LiAuO [I4/mmm] / r²SCAN+D3(BJ)-ATM / directional harmonic mean hole mass ⟨1/m_h*⟩⁻¹: 1.733 m_e / arithmetic mean of the Voigt and Reuss shear moduli: 26.47 GPa / Young's modulus (Voigt–Reuss–Hill average): 71.67 GPa / elastic stiffness coefficient c11: 137.6 GPa / elastic stiffness coefficient c12: 89.77 GPa